Computed values

reduced-density amorphous InGaZnO₄ (ρ = 5.24 g cm⁻³), O atom (neighbours Ga at 1.80 Å (which has 4 O), Zn at 1.92 Å (4 O), Zn at 1.94 Å (2 O); 2.68 Å from the defect) at an O vacancy (charge 0; the missing O was bonded to 1 Ga and 2 Zn; nearest metals Zn at 1.4 Å, Zn at 1.6 Å, Ga at 1.6 Å, Zn at 3.5 Å and Ga at 3.6 Å) by r2SCAN (remark: such values missed their lab check; a learned potential made the glass) => ¹⁷O C_Q 5.14 MHz, electric field gradient asymmetry parameter 0.80
amorphous In-Zn oxide (In:Zn = 1:5), O atom (of a hydroxyl; neighbours Zn at 2.00 Å (which has 3 O), Zn at 2.03 Å (4 O), Zn at 2.08 Å (5 O); H at 1.008 Å; 1.01 Å from the defect) at interstitial H (charge -1; as a hydroxyl; nearest metals Zn at 2.3 Å, Zn at 2.3 Å, Zn at 2.6 Å, Zn at 2.7 Å and Zn at 2.9 Å) by LAK on r2SCAN geometries (remark: such values missed their lab check; a learned potential made the glass; it may ionize in a larger cell; metals trap two of the electrons, and in HSE06 such forms are almost never as stable as charge +1) => ¹⁷O C_Q -4.70 MHz, electric field gradient asymmetry parameter 0.43